Calculated properties

| compound | space group | case | functional | result | experiment |
|---|---|---|---|---|---|
| AgAl | Fd-3m | - | r²SCAN | lattice constant a 8.081 Å; density 6.790 g/cm³; mean distance to the nearest neighbour 2.857 Å; shortest distance between two atoms 2.857 Å | - |
| ZnIn2Se4 | P-42m | - | r²SCAN | lattice constant a 5.800 Å; lattice constant c 5.703 Å | - |
| Mg3BN3 | P4/mmm | - | HSE | lattice constant a 3.081 Å; lattice constant c 7.853 Å; density 2.802 g/cm³; mean distance to the nearest neighbour 1.748 Å; shortest distance between two atoms 1.337 Å | Mg3BN3 (hexagonal, Mg3BN3(I), low-pressure phase, P63/mmc): density 2.39 g/cm³ |
| RbSO2H | C2/m | - | HSE | lattice constant a 10.46 Å; lattice constant b 6.006 Å; lattice constant c 12.10 Å | - |
| NbV3O8 | Cm, no. 8 | Fe_V defect (site 2 of 3), 16.7% Fe | r²SCAN | lattice constant a 12.20 Å; lattice constant b 3.749 Å; lattice constant c 6.606 Å; mean distance from the doped site to its 6 nearest neighbours 2.022 Å; change in volume per atom 0.382 % | - |
| La2Rh2In3 | C2/m, no. 12 | Ga_In defect (next to 2 In, 6 La and 4 Rh), 16.7% Ga | r²SCAN | lattice constant a 10.34 Å; lattice constant b 4.414 Å; lattice constant c 7.676 Å; mean distance from the doped site to its 12 nearest neighbours 3.094 Å; change in volume per atom -2.358 % | - |
| FePt2Ni | P4/mmm, no. 123 | - | GGA-PBEsol | lattice constant a 3.812 Å; lattice constant c 3.634 Å | a = 3.871, c = 3.635 Å (ferronickelplatinum) |
| ZrVAg | P4/nmm, no. 129 | - | r²SCAN | lattice constant a 3.088 Å; lattice constant c 11.21 Å | - |
| ZnIr2Sn2 | P-3m1, no. 164 | - | r²SCAN | lattice constant a 4.360 Å; lattice constant c 5.492 Å | - |
| Hf4TiS10 | P-3m1 | - | r2SCAN+D3(BJ) | lattice constant a 3.592 Å; lattice constant c 29.16 Å | - |
| Ta2Co3Au2 | R-3m | - | r²SCAN | lattice constant a 4.225 Å; lattice constant c 20.07 Å; density 14.97 g/cm³; mean distance to the nearest neighbour 2.501 Å; shortest distance between two atoms 2.417 Å | - |
| Sn3S4Se2 | P3m1, no. 156 | - | r2SCAN+D3(BJ) | lattice constant a 3.715 Å; lattice constant c 18.13 Å | - |